Computed values

A vacant oxygen site complexed with hydrogen at an interstitial site in ordered Hf0.5Zr0.5O2 (Pc) (on the O site with 2 Hf + 1 Zr neighbours at a mean 2.11 Å, net spin 1 μB at charge +2 and 0 μB at charge +1, in a metastable form at charge +1) was studied in r2SCAN (remark: one charge is never the lowest (negative U); the pair isn't bound at some charges; the host also self-traps holes; such values missed their lab check), where its FWHM at 0 K of the luminescence from hole capture by a centre of charge +1 equals 0.47 eV.
Within DD-r2SCAN, a substitutional tin atom complexed with nickel at an interstitial site in diamond cubic silicon (Fd-3m) (net spin 1 μB at charge +1 and 0 μB at charge 0) (remark: the pair isn't bound at some charges; such values missed their lab check) is found to have a free-to-bound emission linewidth at 0 K (electron capture in charge state +1) of 0.08 eV.
Within HSE06, Sb on N's site in wurtzite AlN (P63mc) (net spin 0 μB at charge +4 and 1 μB at charge +3, in a metastable form at charge +3) (remark: one charge is never the lowest (negative U); the spin is unsure; a lower electronic state was found; an unsure charge correction; such values missed their lab check) is found to have a free-to-bound emission linewidth at 0 K (electron capture in charge state +4) of 0.51 eV.
Nitrogen on the carbon site complexed with a vacant carbon site in 4H-silicon carbide (P6_3mc) (on the hexagonal site of C and the quasi-cubic site of C, net spin 0 μB at charge +3 and 1 μB at charge +2, in a metastable form at charge +2) was studied in HSE06 (remark: the pair isn't bound at some charges; such values missed their lab check), where its free-to-bound emission linewidth at 0 K (electron capture in charge state +3) equals 0.35 eV and its FWHM at 0 K of the luminescence from hole capture by a centre of charge +2 equals 0.42 eV.
Hydrogen at an interstitial site complexed with an oxygen self-interstitial in monoclinic hafnium oxide (net spin 1 μB at charge 0 and 0 μB at charge -1) was studied in HSE06 (remark: one charge is never the lowest (negative U); such values missed their lab check), where its free-to-bound emission linewidth at 0 K (electron capture in charge state 0) equals 0.63 eV.